Q: What does LAK on r2SCAN geometries give for a Ga atom (bonded to 4 O; 3.41 Å from the defect) at an O vacancy holding one H (charge +1; as H on metal; the missing O was bonded to 1 In and 2 Ga; nearest metals Ga at 1.8 Å, In at 2.2 Å, Ga at 2.5 Å, Ga at 3.4 Å and Ga at 3.8 Å) in amorphous oxide with a metal composition of In:Ga:Zn = 2:3:1 (remark: such values missed their lab check; a learned potential made the glass)?
A: The ⁷¹Ga quadrupole coupling constant (C_Q) is 7.7 MHz.

Task: estimate the r2SCAN ΔSCF on r2SCAN+rVV10 geometries result for a surface O atom (bonded to H and Zr; accepting an H bond from O; 0.4 Å above the adsorbate-free surface's top heavy atom) beside intact adsorbed 1,3-dimethylimidazol-2-ylidene on (-111)-oriented monoclinic ZrO2 after surface hydroxylation (4.5 × 10¹⁴ OH/cm² in bridging sites) (adsorbate coverage of 0.75 per nm²) (remark: its lab check passed, but had no case like this; a bond of the surface opens).
Answer: binding energy E_b of the oxygen 1s level with respect to the vacuum level of the surface without adsorbates (calibrated to one measured line) 535.37 eV, O 1s core-level shift with respect to the substrate line 0.71 eV, initial-state contribution to the O 1s core-level shift relative to the substrate peak -0.29 eV and final-state component of the O 1s CLS (referenced to the substrate line) 1.00 eV

Q: What does r2SCAN+rVV10 give for one N2 molecule in vitreous WO3 (remark: not checked against measurements; a learned potential made the glass; its cells are open ones, with large voids; in some cells the gas only turns or shifts at the saddle, or a lower path may be missing, or the top is approximate, as no saddle converged, or what the saddle joins is unconfirmed, or the barrier is only a lower bound for its path)?
A: The gas permeation barrier, taken as the maximum insertion energy along the easiest path through the glass with respect to the free gas (median of 3 supercells) is -0.15 eV and the permeation barrier including zero-point energy, from the gas phase to the top of the easiest path through the glass (median over 3 cells) is -0.14 eV.

Q: What does r2SCAN+rVV10 on rev-vdW-DF2 geometries give for an ordered monolayer of the alkyne C12H5F17 (R-C≡CH → RCC* + ½ H2, R = 1H,1H,2H,2H-perfluorodecyl) on clean platinum (111) surface (remark: not checked against measurements; a small difference, which magnifies errors)?
A: The grafting energy per additional molecule between grafting densities of 2.50 and 3.00 nm⁻² (negative = favourable) is -2.9 eV and the grafting energy per additional molecule between grafting densities of 3.00 and 3.75 nm⁻² (negative = favourable) is -0.4 eV.

Task: estimate the DD-PBE0 on HSE06 geometries result for a Ti_i center in zinc-blende gallium arsenide (charge +2, spin 1, about C3v symmetry, nucleus: Ti with 4 Ga at 2.66 to 2.71 Å and 6 As at 2.79 to 2.87 Å, part of the defect and with the most spin) (remark: not checked against measurements).
Answer: nuclear quadrupole coupling constant C_Q of ⁴⁷Ti 24.2 MHz

Q: What does r²SCAN give for an O vacancy with Mg in place of Hf beside it near the interface of monoclinic HfO2(001) on amorphous SiO2 (0.2 Å from interface 1 in m-HfO2) (remark: one site in one model; the defect moves or rebonds away from this site; a nearby site is lower; a lower state of another sort isn't counted; involves a charge at which the stack's own anions bond to each other; the same calculation in HSE06 missed its lab check)?
A: The defect level (+2/0) measured from the valence band edge of monoclinic HfO2 is 1.19 eV.

Q: What does transition-state theory with Eckart tunneling on ωB97M-V//ωB97X-D3(BJ) give for the gas-phase insertion pathway from RhH(CO)4 + GeH2 to Rh(GeH3)(CO)4 (remark: this method missed its lab check on rates; a lower saddle may exist; overstated, as the saddle lies below the reactants; may be far slower at low pressure)?
A: The log10 of the high-pressure-limit rate constant (cm³ molecule⁻¹ s⁻¹) at 100 °C is -11.8, the log10 of the high-pressure-limit rate constant (cm³ molecule⁻¹ s⁻¹) at 200 °C is -12.2, the log10 of the high-pressure-limit rate constant (cm³ molecule⁻¹ s⁻¹) at 300 °C is -12.4 and the log10 of the high-pressure-limit rate constant (cm³ molecule⁻¹ s⁻¹) at 400 °C is -12.5.

Task: estimate the r2SCAN+rVV10 result for the etch step (*N)2(*NH)Si(CH3) + HF(g) → (*N)2(*NH)SiF + CH4(g) (HF replacing CH3) on β-Si3N4(0001) with NH2 and NH coverages of 6.0 and 6.0 nm⁻² (1.50 nm² surface cell) (remark: this method missed its lab check on barriers; a higher saddle may lie on the way).
Answer: activation barrier relative to the adsorbed reactants 2.09 eV, E(TS) − E(separated reactants) 1.29 eV and reverse barrier from the adsorbed products 3.29 eV

Q: What does LAK on r2SCAN geometries give for an O atom (bonded to 3 In and 1 Ga; to 2 In and 1 Ga without the defect; 3.50 Å from the defect) at an O vacancy (charge 0; the missing O was bonded to 4 In; nearest metals In at 1.8 Å, In at 2.1 Å, In at 2.2 Å, In at 2.8 Å and In at 3.5 Å) in amorphous oxide with a metal composition of In:Ga:Zn = 4:1:1 (remark: such values missed their lab check; a learned potential made the glass; includes a lasting rearrangement of the glass)?
A: The ¹⁷O QCC (C_Q) is 1.03 MHz.

Q: What does rev-vdW-DF2 give for the band of the symmetric Ru-C stretch of CH bonded to two C and Ru (one mode per cell) at the reacting site after the step RuCp2 → C10H9Ru* + H* (RuCp2 dissociates at a C-H bond of a ring) on pristine Ru(0001) (cell area 1.0 nm²) (remark: not checked against measurements; the product may have lower forms)?
A: The IR intensity per cell with the field normal to the surface is 2.2 km/mol.

Task: estimate the PBEsol + defect scattering theory result for S at a vacancy of Al near Al on Cu's site in CuAl2 (I4/mcm) (remark: not checked against measurements).
Answer: orientationally averaged specific residual resistivity (dilute limit) 12.2 μΩ cm per at.%

Q: What does transition-state theory with Eckart tunneling on ωB97M-V//ωB97X-D3(BJ) give for the gas-phase oxidative addition WCp2 + PH3 → WH(PH2)Cp2 (remark: this method missed its lab check on rates; needs a change of spin, so may be far slower; may be far slower at low pressure; a path in another spin may be far faster; strong spin-orbit coupling is left out)?
A: The log10 reaction probability per collision (100 °C, triplet channel, high-pressure limit) is -19.4, the log10 reaction probability per collision (200 °C, triplet channel, high-pressure limit) is -16.1, the log10 reaction probability per collision (300 °C, triplet channel, high-pressure limit) is -13.8 and the log10 reaction probability per collision (400 °C, triplet channel, high-pressure limit) is -12.3.